With SevenNet-l3i5+D3(BJ) (machine-learned potential), we obtain for the (100) face of ordered ZnS$_{0.4}$Se$_{0.4}$Te$_{0.2}$ (space group #119) (4.0 Å thick) a surface energy σ of 0.49 J/m2.